Simulation summary

[ωB97M(2)//PBE0-D3(BJ)] gas-phase reaction Al(dmap)(CH3)2 → Al(dmap)(CH3) + CH3, dmap: 1-dimethylamino-2-propoxide (remark: not checked against measurements): molar enthalpy of reaction at 298 K = 368.0 kJ mol⁻¹
[CCSD(T)//ωB97X-D3(BJ)] vapor-phase oxidative addition (OA) step RuCl2(CO)2 + NH3 → RuH(NH2)Cl2(CO)2 (remark: the same calculation in ωB97M-V missed its lab check on transition metals' reaction enthalpies): enthalpy change from reactants to products at 298 K = 35.9 kJ mol⁻¹
[PBE0-D3(BJ)] gas-phase reaction AlMeCl2 + HF → AlFCl2 + CH4: reaction enthalpy change, ΔH_rxn (298 K) = -151.8 kJ mol⁻¹, ΔrS(298 K, 1 bar) = -10 J/(mol K)
[PBE0-D3(BJ)//ωB97X-D3(BJ)] abstraction reaction MoOCl3 + H → MoOCl2 + HCl in the gas phase (remark: the same calculation in ωB97M-V missed its lab check on transition metals' reaction enthalpies): enthalpy change from reactants to products at 298 K = -96.5 kJ mol⁻¹
[ωB97M-V//ωB97X-D3(BJ)] gas-phase silyl group transfer between SiCl4 and SiH2Cl2 producing SiHCl2SiCl3 and HCl (remark: not checked against measurements): enthalpy change from reactants to products at 298 K = 96.2 kJ mol⁻¹, reaction Gibbs energy ΔrG at 100 °C and 1 bar = 96.5 kJ mol⁻¹, reaction Gibbs energy ΔrG at 200 °C and 1 bar = 97.5 kJ mol⁻¹, reaction Gibbs energy ΔrG at 300 °C and 1 bar = 98.5 kJ mol⁻¹, reaction Gibbs energy ΔrG at 400 °C and 1 bar = 99.6 kJ mol⁻¹
[ωB97M-V//ωB97X-D3(BJ)] the gas-phase abstraction WOF4 + H → WOF3 + HF (remark: this method missed its lab check on transition metals' reaction enthalpies; strong spin-orbit coupling is left out): enthalpy change from reactants to products at 298 K = -32.1 kJ mol⁻¹, reaction Gibbs energy ΔrG at 100 °C and 1 bar = -57.5 kJ mol⁻¹, reaction Gibbs energy ΔrG at 200 °C and 1 bar = -63.7 kJ mol⁻¹, reaction Gibbs energy ΔrG at 300 °C and 1 bar = -69.6 kJ mol⁻¹, reaction Gibbs energy ΔrG at 400 °C and 1 bar = -75.2 kJ mol⁻¹
[PW6B95-D3(BJ)//ωB97X-D3(BJ)] gas-phase ligand exchange between AlCl3 and Si2H6 to form AlHCl2 and SiH3SiH2Cl (remark: not checked against measurements): enthalpy change from reactants to products at 298 K = 59.2 kJ mol⁻¹
[RPBE//PBE0-D3(BJ)] the gas-phase reaction C2H4 → C2H2 + H2 (remark: not checked against measurements): molar enthalpy of reaction at 298 K = 175.2 kJ mol⁻¹